Simulation summary

crystal  space group  case  theory  remark  result
KFeFCl2  P4/mmm  Cs substituting for K, 1 in 6  HSE06  -  calculated gap between the highest occupied and lowest unoccupied levels 4.044 eV; M_tot per cell 0.000 μB; highest spin magnetic moment among all atomic sites 3.515 μB
MgZn2S2Se  Imm2  antimony at the magnesium position, 1-in-9 replacement  HSE06  -  calculated gap between the highest occupied and lowest unoccupied levels 0.994 eV; M_tot per cell 1 μB; highest spin magnetic moment among all atomic sites 0.285 μB
ordered Ge0.9375Si0.0625  P1  -  PBEsol  -  calculated gap between the highest occupied and lowest unoccupied levels 0.000 eV
CuSiO3  Pmma  V substituting for Cu, 25% V  M05  not the ground state  calculated gap between the highest occupied and lowest unoccupied levels 0.000 eV; M_tot per cell 4 μB; highest spin magnetic moment among all atomic sites 1.818 μB
Sr2CuP2O8  C2/m  -  HSEsol  not the ground state  calculated gap between the highest occupied and lowest unoccupied levels 3.521 eV; highest spin magnetic moment among all atomic sites 0.761 μB
ScRhZn4  F-43m  neutral zinc-on-rhodium antisite, periodic cell with 24 atoms  HSE06  -  calculated gap between the highest occupied and lowest unoccupied levels 0.000 eV
ScAl2N3  P3m1  neutral missing nitrogen atom (site 6 of 6), periodic cell with 48 atoms  HSE06  -  calculated gap between the highest occupied and lowest unoccupied levels 0.000 eV; M_tot per cell 1 μB; highest spin magnetic moment among all atomic sites 0.058 μB
CuNb2O6  P-1  -  TM  not the ground state  calculated gap between the highest occupied and lowest unoccupied levels 0.700 eV
ordered ZnS0.25Se0.25Te0.5  Pmm2  neutral tellurium-on-zinc antisite (next to 2 Se and 2 Te), periodic cell with 32 atoms  PBEsol  doubtful: the moment doesn't fit the electron count, so bands are partly filled on this k-mesh  calculated gap between the highest occupied and lowest unoccupied levels 0.000 eV
CaAl2O4  P2_1/m  hydrogen at the oxygen position (site 3 of 4), with 12.5% hydrogen  TPSS  doubtful  calculated gap between the highest occupied and lowest unoccupied levels 0.180 eV
ReI3  P21/m  Mn substituting for Re (7-fold site), 1 in 6  r2SCAN+rVV10  -  calculated gap between the highest occupied and lowest unoccupied levels 0.198 eV
K2RuF2Cl4  C2/m  neutral Ru interstitial, 36-atom cell  LC-ωPBE  -  calculated gap between the highest occupied and lowest unoccupied levels 5.423 eV; M_tot per cell 10 μB; highest spin magnetic moment among all atomic sites 2.000 μB